La2S3 (Pnma) was studied in r2SCAN, where its r2SCAN electron-phonon coupling constant λ at a doping of 0.1 electrons per atom equals 0.45, its ω_log (r2SCAN, electron doping of 0.1 e/atom) equals 15.8 meV, its superconducting critical temperature T_c at an electron doping of 0.1 per atom (anisotropic theory, r2SCAN) equals 1.3 K and its r2SCAN superconducting T_c for n-type doping of 0.1 electrons/atom equals 1.2 K.